Calculated properties

Q: What does DFT-r2SCAN give for Hf2CrN3 [Immm]?
A: The electronic density of states near the Fermi level (within about 0.2 eV) is 0.247 states/eV per atom, the spin polarisation in the vicinity of the Fermi level is -10.13 % and the largest on-site spin moment is 2.696 Bohr magnetons.

Q: What does DFT-HSE06 give for PbSnSeTe [P2/m]?
A: The calculated E$_{LUMO}$ − E$_{HOMO}$ is 0.066 eV.